* gaseous Si(vinyl)Cl3⁻, doublet, anion of: trichloro(vinyl)silane: ωB97X-D3(BJ) distance from the silicon centre to a ligand carbon atom 1.884 Å, shortest center-to-ligand Si-Cl distance 2.121 Å, longest center-to-ligand Si–Cl distance 2.282 Å, smallest angle between Si–C and Si–Cl bonds at the same Si atom 94 °, largest angle subtended at Si by C and Cl 104 °, smallest Cl–Si–Cl bond angle 97 °
* a free-standing (100) film of 6 cation layers cut from cubic (fluorite, Fm-3m) CeO2, with 1 NH3 taken up on each face per 29 Å² cell: LDA on r²SCAN+rVV10 geometries (remark: not checked against measurements) specific surface energy (mean of both faces, relative to the crystal and free NH3 at 0 K) 1.2 J m-2, energy relative to the bulk cubic (fluorite, Fm-3m) phase and free NH3 at 0 K 367.1 meV per cation, reaction energy per NH3 taken up by the bare film (negative if exothermic) -1.313 eV
* Ru(CO)* → Ru* + CO* step on aluminum-terminated RuAl(100): rev-vdW-DF2 (remark: this method missed its lab check) activation energy from the adsorbed reactant 1.91 eV
* bare TiSi2(001) in the C54 phase, reaction hexyne → C6H9* + H* (by C-H scission; hexyne = 3-hexyne), 1.57 nm² periodic slab model: rev-vdW-DF2//r²SCAN+rVV10 (remark: not checked against measurements; the slab has a lower form) reaction energy with the products still adsorbed, referenced to the separated reactants -2.51 eV
* gaseous InHMe, name: hydrido(methyl)indium: B2GP-PLYP-D3(BJ)//ωB97X-D3(BJ) (remark: not checked against measurements) vertical ionisation energy (VIE) 7.16 eV, adiabatic ionization energy (AIE) 6.19 eV, EA_v 0.80 eV, adiabatic electron affinity 1.25 eV, anion vertical electron detachment energy (VEDE) 1.52 eV
* perovskite SrTiO3 with 2 La for Sr and 1 Sr vacancy in 8 formula units, lowest arrangement found, stress-free, space group P-4m2, pseudocubic axes a ≤ b ≤ c, single domain at 0 K and fixed strain: GGA-PBEsol (remark: the same calculation in r2SCAN+rVV10 missed its lab check; a very soft mode makes the permittivity uncertain along one axis; functionals disagree over twofold along one direction; omits the quantum motion that keeps real SrTiO3 non-polar) ⟨ε_s⟩ 870, static relative permittivity along the a axis 800, static dielectric constant along b 800, total (ionic + electronic) dielectric constant in the c direction 1000
* surface dissociation step CH3NH2* + * → CH2NH2* + H* on Hf/N-terminated HfN(100): harmonic transition-state theory on rev-vdW-DF2 (remark: this method missed its lab check on barriers; the program warned about an electronic state) log10(k_f/s⁻¹) at 200 °C -1.4, log10(k_f/s⁻¹) at 300 °C 0.9, log10(k_f/s⁻¹) at 400 °C 2.5, log10(k_rev/s⁻¹) at 300 °C, per site at unit coverages -0.4, log10 of the reactive sticking probability at 300 °C -5.5
* amorphous indium zinc oxide (In:Zn = 5:1 in atomic ratio) with interstitial hydrogen: DD-PBE0 (remark: a learned potential made the glass; not checked against measurements) standard deviation across samples of the (+1/-1) charge transition level, using the most stable site for each charge state (hydride only for charge -1) 0.07 eV
* third transition state in the aqueous cleavage of the Ge-Ge bond of GeH2(OH)-GeH3 (a cluster model of germanium) by OH⁻, 3 further explicit waters, etchant at 1 mol/L, associative path; at this point: H transfer: ωB97M-V/SMD//B3LYP-D4 partial charge on the central Ge from IAO population analysis 1.14 e, IAO charge on the leaving Ge -0.06 e
* dimerized silicon (100)-(2×1) whose dimers each carry one hydrogen atom and one NH2 group, the latter always on the same side of the row, reaction N-H* + MgCp2 → N-Mg(C5H5)* + CpH (first ligand exchange), computational cell spanning 1.18 nm^2: r²SCAN+rVV10 (remark: its k-points omit Γ, so the gap may be too wide) slab HOMO energy vs. vacuum before reaction -4.54 eV, slab LUMO energy relative to vacuum before the reaction step -3.02 eV, E_HOMO − E_vac of the slab after the reaction step with any gaseous product removed -4.88 eV
* Sc(C2H5)I2* + H* → ScI2* + C2H6* on Al3Sc(111) (Al/Sc termination): r²SCAN+rVV10//rev-vdW-DF2 (remark: the same calculation in rev-vdW-DF2 missed its lab check; the saddle is only one stage's, and another may be higher; DFT didn't follow the whole path) E_a relative to separately adsorbed reactants 0.78 eV
* zinc-blende GeSi (F-43m), Mg on Ge's site, ordered model, charge -2, no free-carrier scattering, 1e20 defects/cm³: HSE06 (partly with r²SCAN force constants) + T-matrix and Boltzmann transport (remark: the same calculation in r2SCAN missed its lab check on dopants that give free carriers; the change in the bonds probably reaches beyond the atoms calculated; the real, disordered material conducts heat much less well) lattice thermal conductivity at 300 K with a boundary scattering length of 20 nm 7.96 W/mK, lattice thermal conductivity at 300 K with a boundary scattering length of 100 nm 16.5 W/mK, lattice thermal conductivity at 300 K with a boundary scattering length of 1000 nm 30.6 W/mK